Calculated properties

| formula | symmetry | functional | result |
|---|---|---|---|
| Ba3AgAu | P-1, no. 2 | r²SCAN | ρλ along the worst axis 43.1 ×10⁻¹⁶ Ω m² |
| TlAgTeF6 | P3, no. 143 | r²SCAN | electron mass m* in the basal (ab) plane 1.2 m0; electron effective mass along the c axis 1.1 m0 |
| LaFe2SiC | Cmcm, no. 63 | r²SCAN | ρλ along the worst axis 42.6 ×10⁻¹⁶ Ω m² |
| Ca2Ag3Au | Cm, no. 8 | r²SCAN | formation energy -0.42 eV/atom |